DFT results

- BeCu$_{2}$BrCl$_{3}$ [Cm], biaxially strained by -2.4% in the (010) plane: GFN1-xTB (tight binding) volume 21.8 Å³ per atom
- WMoSn [I4/mmm]: PBEsol volume 18.4 Å³ per atom